Formula, Symmetry, Theory, Remark, E_form [eV atom⁻¹]
La3SnC2, I4/mmm, SOGGA11, -, -0.34
TiTaMo4, "Cmmm, #65", AM05, doubtful: it includes the strain energy of another functional's geometry, -0.17
Hf3In, "P63/mmc, #194", MS1, -, -0.18
MnFe3, R-3m, PET-OMat-S (machine-learned potential), -, 0.05
Pb2H3I, "P-3m1, #164", HSE06, doubtful: it includes the strain energy of another functional's geometry, 0.20
Ca3NbN3, Cmcm, PET-OMat-S (machine-learned potential), -, -1.04
LaCoH5, Immm, PBEsol, -, -0.48
Au2PdSn4, "R-3m, #166", r2SCAN, -, -0.19
SnSSe, "Ima2, #46", PBEsol+D3, doubtful: it relaxed to a cell whose proportions differ from the given one's by over 8%, -0.28
xenon dibromide, "I4/mmm, #139", SG4, doubtful: it includes the strain energy of another functional's geometry, 0.00
ordered YSi1.25Ge0.75, "C2, #5", LDA, doubtful: it includes the strain energy of another functional's geometry, -0.57
Ti2W2N3, I4/mmm, SOGGA, -, -1.18